Calculated properties

Calculations on the (Li_Ga + O_N) complex in GaN (spin magnetic moments of 1 and 0 μB in charge states 0 and -1, respectively) with HSE06 hybrid DFT yield a generalized coordinate change ΔQ, charge states 0/-1 of 1.86 amu^½ Å and a ΔR_max between charge states 0 and -1 of 0.26 Å.
With r2SCAN meta-GGA, we obtain for vanadium (V, which isn't a vacancy) on Al's site in α-Al2O3 (R-3c) (net spin 0 μB at charge +2 and 1 μB at charge +1) a generalized coordinate change ΔQ, charge states +2/+1 of 1.12 amu^½ Å and a ΔR_max between charge states +2 and +1 of 0.11 Å.
Calculations on the point defect Au_Si in zinc-blende Si0.5Ge0.5 (F-43m) (ordered compound, not a random alloy, M_tot(q = -1) = 0 μB, M_tot(q = -2) = 1 μB) with DD-r²SCAN (remark: the spin is unsure; the same atoms are lower as another defect) yield a generalized coordinate change ΔQ, charge states -1/-2 of 1.93 amu^½ Å and a ΔR_max between charge states -1 and -2 of 0.08 Å.
With HISS, we obtain for F on C's site in 3C-SiC (F-43m) (net spin 1 μB at charge +2 and 0 μB at charge +1) a generalized coordinate change ΔQ, charge states +2/+1 of 4.55 amu^½ Å and a ΔR_max between charge states +2 and +1 of 0.73 Å.
With HSE06 hybrid DFT, we obtain for the point defect P_O in monoclinic Ga2O3 (at the O site with 3 Ga neighbors (average distance 1.91 Å), spin moment 0 μB in the +3 charge state and 1 μB in the +2 charge state, with the +3 charge state in a metastable structure) (remark: it has rearranged away from the named sites; one charge is never the lowest (negative U)) a generalized coordinate change ΔQ, charge states +3/+2 of 5.47 amu^½ Å and a ΔR_max between charge states +3 and +2 of 0.59 Å.
Calculations on the (C_Ge + S_Ge) complex in Ge (spin magnetic moments of 1 and 0 μB in charge states +1 and 0, respectively) with HSE06 hybrid DFT yield a generalized coordinate change ΔQ, charge states +1/0 of 1.40 amu^½ Å and a ΔR_max between charge states +1 and 0 of 0.06 Å.
Calculations on the (Mg_Hf + Ti_Hf) complex in monoclinic HfO2 (P2_1/c) (net magnetization 0 μB (q = 0), 1 μB (q = -1), metastable geometry for q = -1) with HISS (remark: one charge is never the lowest (negative U)) yield a generalized coordinate change ΔQ, charge states 0/-1 of 1.77 amu^½ Å and a ΔR_max between charge states 0 and -1 of 0.16 Å.
Calculations on an As vacancy near the interface of HfO2 on In-terminated InAs(001) (1.9 Å into the InAs from interface 1, the upper cation-terminated (001) face of InAs against HfO2, at a site bonded to 4 In) with HSE06 hybrid DFT (remark: one site in one model; one charge is only metastable; includes a wider rearrangement of the stack; not converged with the cell's size; this method missed its lab check; includes rebonding) yield an offset ΔQ of the potential energy minima in the configuration coordinate diagram, +1/-1 of 19.3 amu^½ Å.
With r2SCAN meta-GGA, we obtain for In on Si's site next to interstitial C in diamond cubic Si (Fd-3m) (net spin 1 μB at charge 0 and 0 μB at charge -1) a generalized coordinate change ΔQ, charge states 0/-1 of 0.88 amu^½ Å and a ΔR_max between charge states 0 and -1 of 0.08 Å.
Calculations on Zn on Ga's site next to a vacancy of As in zinc-blende GaAs (F-43m) (net spin 1 μB at charge -1 and 0 μB at charge -2) with DD-r²SCAN (remark: one charge is never the lowest (negative U)) yield a generalized coordinate change ΔQ, charge states -1/-2 of 8.62 amu^½ Å and a ΔR_max between charge states -1 and -2 of 0.77 Å.
Calculations on Fe on Ga's site in CuAu-I ordered InGaAs2 (P-4m2) (net spin 5 μB at charge 0 and 4 μB at charge -1) with HSE06 hybrid DFT yield a generalized coordinate change ΔQ, charge states 0/-1 of 1.37 amu^½ Å and a ΔR_max between charge states 0 and -1 of 0.03 Å.
Calculations on the H interstitial near the Al2O3/4H-SiC(0001) interface (5.1 Å into 4H-SiC from interface 2, C face (000-1) of 4H-SiC against Al2O3, bonded to 1 C + 1 Si at charge +1 and to 3 Si at charge -1) with HSE06 hybrid DFT (remark: one site in one model; this method missed its lab check; includes rebonding) yield an offset ΔQ of the potential energy minima in the configuration coordinate diagram, +1/-1 of 2.5 amu^½ Å.
With HISS, we obtain for F on O's site in monoclinic ZrO2 (P21/c) (on the O site with 3 Zr neighbours at a mean 2.09 Å, net spin 0 μB at charge +1 and 1 μB at charge 0) a generalized coordinate change ΔQ, charge states +1/0 of 1.64 amu^½ Å and a ΔR_max between charge states +1 and 0 of 0.19 Å.
Calculations on the point defect O_N in orthorhombic Si2N2O (Cmc2_1) (net magnetization 1 μB (q = 0), 0 μB (q = -1), metastable geometry for q = -1) with HISS (remark: one charge is never the lowest (negative U)) yield a generalized coordinate change ΔQ, charge states 0/-1 of 2.04 amu^½ Å and a ΔR_max between charge states 0 and -1 of 0.32 Å.
Calculations on the point defect N_O in A-La2O3 (net magnetization 0 μB (q = +7), 1 μB (q = +6), metastable geometry for q = +6) with HSE06 hybrid DFT (remark: it has rearranged away from the named sites; one charge is never the lowest (negative U); an unsure charge correction) yield a generalized coordinate change ΔQ, charge states +7/+6 of 5.99 amu^½ Å and a ΔR_max between charge states +7 and +6 of 0.31 Å.
Calculations on the (Ag_Zn + V_Zn) complex in ZnO (spin magnetic moments of 1 and 0 μB in charge states -2 and -3, respectively) with HSE06 hybrid DFT (remark: the pair isn't bound at some charges) yield a generalized coordinate change ΔQ, charge states -2/-3 of 5.29 amu^½ Å and a ΔR_max between charge states -2 and -3 of 0.54 Å.
With HISS, we obtain for the (S_C + H_i) complex in cubic C (Fd-3m) (spin magnetic moments of 0 and 1 μB in charge states +1 and 0, respectively) a generalized coordinate change ΔQ, charge states +1/0 of 1.03 amu^½ Å and a ΔR_max between charge states +1 and 0 of 0.13 Å.
Calculations on the point defect Ca_Sn in rutile SnO2 (spin magnetic moments of 1 and 0 μB in charge states -1 and -2, respectively) with DD-r²SCAN yield a generalized coordinate change ΔQ, charge states -1/-2 of 3.14 amu^½ Å and a ΔR_max between charge states -1 and -2 of 0.16 Å.
Calculations on the (Zn_In + V_In) complex in bixbyite In2O3 (Ia-3) (In sites: CN = 6 to O, d_avg = 2.18 Å, and CN = 6 to O, d_avg = 2.19 Å, M = 0 μB (q = -2), 1 μB (q = -3), metastable at q = -2) with DD-r²SCAN (remark: one charge is never the lowest (negative U); the pair isn't bound at some charges) yield a generalized coordinate change ΔQ, charge states -2/-3 of 7.35 amu^½ Å and a ΔR_max between charge states -2 and -3 of 1.35 Å.
With HSE06 hybrid DFT, we obtain for the point defect Mo_Al in AlN (spin magnetic moments of 1 and 2 μB in charge states +2 and +1, respectively) a generalized coordinate change ΔQ, charge states +2/+1 of 1.13 amu^½ Å and a ΔR_max between charge states +2 and +1 of 0.09 Å.
With HSE06 hybrid DFT, we obtain for interstitial O near the interface of amorphous HfO2 on amorphous In2O3 (1.4 Å into the amorphous In2O3 from interface 1, bonded to 2 In + 1 O at charge +2, bonded to 4 In at charge -2) (remark: one site in one model; a metastable level; the glass itself may hold the carrier; includes a wider rearrangement of the stack; the defect moves or rebonds away from this site; not converged with the cell's size; its depth differs with its charge; this method missed its lab check; includes rebonding) an offset ΔQ of the potential energy minima in the configuration coordinate diagram, +2/+1 of 22.8 amu^½ Å.
Calculations on interstitial oxygen near the interface between amorphous La2O3 and the underlying amorphous SiO2 (1.8 Å inside a-La2O3 from interface 1, La coordination number 4 (q = +2) and 4 (q = -2)) with HSE06 hybrid DFT (remark: one site in one model; includes a wider rearrangement of the stack; the defect moves or rebonds away from this site; not converged with the cell's size; this method missed its lab check; includes rebonding) yield an offset ΔQ of the potential energy minima in the configuration coordinate diagram, 0/-2 of 24.0 amu^½ Å.
Calculations on the point defect V_O in α-quartz GeO2 (P3_121) (net magnetization 1 μB (q = +1), 0 μB (q = 0), metastable geometry for q = 0) with HISS (remark: one charge is never the lowest (negative U)) yield a generalized coordinate change ΔQ, charge states +1/0 of 4.18 amu^½ Å and a ΔR_max between charge states +1 and 0 of 0.40 Å.
Calculations on the (C_N + V_N) complex in β-Si3N4 (N sites: CN = 3 to Si, d_avg = 1.74 Å, and CN = 3 to Si, d_avg = 1.74 Å, M = 1 μB (q = -1), 0 μB (q = -2), metastable at q = -1) with DD-r²SCAN (remark: the pair isn't bound at some charges) yield a generalized coordinate change ΔQ, charge states -1/-2 of 1.98 amu^½ Å and a ΔR_max between charge states -1 and -2 of 0.25 Å.
Calculations on an O vacancy near the interface of Al2SiO5 on GaN(0001) (5.0 Å into the amorphous Al2SiO5 from interface 1, the Ga face, (0001), of GaN against Al2SiO5, at a site bonded to 2 Al + 1 Si) with HSE06 hybrid DFT (remark: one site in one model; not converged with the cell's size; a lower structure may be missing; this method missed its lab check; includes rebonding) yield an offset ΔQ of the potential energy minima in the configuration coordinate diagram, +2/0 of 18.3 amu^½ Å.
Calculations on the point defect Ti_Hf in ordered Hf0.5Zr0.5O2 (Pc) (spin magnetic moments of 1 and 0 μB in charge states +1 and 0, respectively) with DD-r²SCAN (remark: the same atoms are lower as another defect) yield a generalized coordinate change ΔQ, charge states +1/0 of 3.12 amu^½ Å and a ΔR_max between charge states +1 and 0 of 0.21 Å.